[DFT (LDA)] KNa2P in R3m: computed E_gap = 0.00 eV
[hybrid DFT (HSE06)] rhombohedral Ti3Te4 in R-3m: computed E_gap = 0.00 eV
[rVV10] monoclinic C10H10F6IN2P in C2/m: computed E_gap = 3.41 eV
[hybrid DFT (HSE06)] tetragonal NiBiNO in P4/nmm, at 6 GPa: computed E_gap = 0.00 eV
[HSE06+D3(BJ)] orpiment (As2S3) in P21/c: computed E_gap = 2.76 eV [expt.: band gap 2.5 eV (monoclinic)]
[vdW-DF3-opt2] rhombohedral Ti3MoB4 in R-3m: computed E_gap = 0.00 eV
[DFT (r2SCAN)] Mg2In4AlZnSn4 in I222, -1% biaxial strain in the (010) plane: computed E_gap = 0.00 eV
[DFT-PBEsol] orthorhombic LaSc2Si4 in Immm, -0.5% biaxial strain in the (001) plane: computed E_gap = 0.00 eV